Ca1 Ga1 Ni1 Sr1 (R3m) was studied in optB86b-vdW (remark: doubtful: it includes the strain energy of another functional's geometry), where its formation energy equals -0.32 eV per atom.
Al3 Cu2 Rh1 (P-3m1) was studied in BLYP, where its formation energy equals -0.53 eV per atom.
Ga1 Pd4 Sc2 Zn1 (P4/mmm) was studied in WC (remark: doubtful: it includes the strain energy of another functional's geometry), where its formation energy equals -0.84 eV per atom.
Mo2 W1 (Fmmm) was studied in PET-OMAD-S (machine-learned potential), where its formation energy equals 0.00 eV per atom.
Within r²SCAN, As1 Ba1 K1 (F-43m) is found to have a formation energy of -0.98 eV per atom.
Within r2SCAN+rVV10, Br3 Cl1 O1 Tl1 V1 (P1) is found to have a formation energy of -1.45 eV per atom.
Within DFT-LDA, Al1 Bi2 In3 Sb2 (Fmm2) (remark: doubtful: it includes the strain energy of another functional's geometry) is found to have a formation energy of -0.01 eV per atom.
C2 Ge1 S1 Ti4 (P-6m2) was studied in PET-OMat-S (machine-learned potential), where its formation energy equals -1.06 eV per atom.
Within r²SCAN, Al1 Cu1 Pt2 (I4/mmm) is found to have a formation energy of -0.77 eV per atom.
Hg1 Te3 Zn2 (I2_12_12_1) was studied in GGA-PBEsol, where its formation energy equals -0.20 eV per atom.
O4 Pt1 Si1 (Cmmm) was studied in MACE-MPA-0 (machine-learned potential), where its formation energy equals -1.59 eV per atom.
Within r2SCAN+D3(BJ)-ATM, Cd1 Mg2 Te3 (Cmc2_1) is found to have a formation energy of -0.87 eV per atom.
Within rVV10, Hg1 S2 Sn1 (P4/mmm) is found to have a formation energy of -0.36 eV per atom.
In1 O12 Y7 (Pm) was studied in DFT-LDA (remark: doubtful: it includes the strain energy of another functional's geometry), where its formation energy equals -3.63 eV per atom.
Within GGA-PBEsol, Na1 Rb1 S4 Sb2 (C2) is found to have a formation energy of -0.68 eV per atom.
Cu1 La1 Lu2 (P4mm) was studied in r²SCAN, where its formation energy equals -0.04 eV per atom.
Within MACE-MPA-0 (machine-learned potential), Be1 Cd4 S5 (I-4) is found to have a formation energy of -0.70 eV per atom.
Li2 S4 Si1 Sr1 (I-42m) was studied in r²SCAN, where its formation energy equals -1.60 eV per atom.
Within TM, Ge1 Ni2 O6 (C2/m) (remark: doubtful: it includes the strain energy of another functional's geometry) is found to have a formation energy of -1.08 eV per atom.
Within TPSS, As1 Bi3 Mg2 (C2) (remark: doubtful: it relaxed to a cell whose proportions differ from the given one's by over 8%) is found to have a formation energy of -0.14 eV per atom.
Nb1 Pt2 Ru1 (P4/mmm) was studied in GGA-PBEsol, where its formation energy equals -0.56 eV per atom.
Cu1 Li1 Pt2 (Fm-3m) was studied in GGA-PBEsol, where its formation energy equals -0.26 eV per atom.
Au1 In2 Pd1 (P4/mmm) was studied in DFT-LDA, where its formation energy equals -0.32 eV per atom.
Within r²SCAN, ordered ZnSe0.5Te0.5 (Pmmn) is found to have a formation energy of -0.36 eV per atom.